formula, case, method, remark, ¹⁷O NMR quadrupolar coupling parameter C_Q [MHz]
low-density a-InGaZnO4 (ρ = 5.24 g/cm³), "O atom (bonded to 1 In, 1 Ga and 1 Zn; 3.90 Å from the defect) at an O vacancy holding one H (charge +1; as H on metal; the missing O was bonded to 2 In and 2 Zn; nearest metals Zn at 1.7 Å, In at 2.3 Å, Zn at 2.4 Å, In at 2.8 Å and Zn at 4.3 Å)", LAK on r²SCAN geometries, "such values missed their lab check; a learned potential made the glass; includes a lasting rearrangement of the glass; the sign means little, as η is near 1", 4.91